Calculated properties

When FeNi₂ (space group I4₁/amd) is calculated with GGA-PBEsol, the formation energy per atom is -0.06 eV per atom. We ran r²SCAN on LuAg2O4 (space group I41/a) and found that its formation energy per atom is -1.50 eV per atom.